Computed values

ThSi2-type yttrium disilicide, Pt_Si, 1 out of 20 / DFT (LDA) / N(E) within ~0.4 eV of E_F: 0.421 states/eV per atom
Sc2IrAl in Fm-3m, neutral Sc vacancy, 32-atom cell / DFT (PBEsol) / N(E) within ~0.4 eV of E_F: 0.549 states/eV per atom